ordered Mg0.5Hg0.5Se [R3m] by PBEsol => elastic stiffness constant C33 72.03 GPa, elastic stiffness constant C44 12.27 GPa, polycrystalline Poisson's ratio ν (Hill average) 0.367, polycrystalline longitudinal sound velocity 3.432 km/s, transverse sound velocity vt of the polycrystalline aggregate 1.575 km/s, elastic Debye temperature θD 175.0 K
KO3Cl phase II [R3m] by PBEsol => elastic stiffness constant C33 14.35 GPa, elastic stiffness constant C44 12.71 GPa, polycrystalline Poisson's ratio ν (Hill average) 0.232, polycrystalline longitudinal sound velocity 3.505 km/s, transverse sound velocity vt of the polycrystalline aggregate 2.070 km/s, elastic Debye temperature θD 269.6 K
HfZr2NbN4 [P-6m2] by PBEsol => elastic stiffness constant C33 552.4 GPa, elastic stiffness constant C44 132.6 GPa, polycrystalline Poisson's ratio ν (Hill average) 0.261, polycrystalline longitudinal sound velocity 7.316 km/s, transverse sound velocity vt of the polycrystalline aggregate 4.162 km/s, elastic Debye temperature θD 613.4 K
SrGaSnH [P3m1] by PBEsol => elastic stiffness constant C33 53.54 GPa, elastic stiffness constant C44 32.77 GPa, polycrystalline Poisson's ratio ν (Hill average) 0.195, polycrystalline longitudinal sound velocity 4.062 km/s, transverse sound velocity vt of the polycrystalline aggregate 2.502 km/s, elastic Debye temperature θD 296.7 K
OsO2 [P42/mnm] by PBEsol => elastic stiffness constant C33 691.2 GPa, elastic stiffness constant C44 103.3 GPa, polycrystalline Poisson's ratio ν (Hill average) 0.363